Calculated properties

Task: estimate the r2SCAN+rVV10 result for the reaction Si-H + HCl → Si-Cl + H2 of one molecule with one Si-H bond in hydrogenated amorphous silicon carbide (SiC:H) with 42% H (modelled as Si40C44H60) (at one 1.48 Å bond picked as typical, with the attacked Si bonded to H at 1.48, C at 1.85, C at 1.87 and C at 1.89 Å, and the leaving H to 1 Si, with the molecule beside it, before it reacts) (remark: the glass is a bond-switching model).
Answer: Bader charge of the attacked Si 2.75 e, Bader charge of the leaving H -0.66 e, Bader charge of the molecule's Cl -0.40 e and Bader charge of the transferred H 0.34 e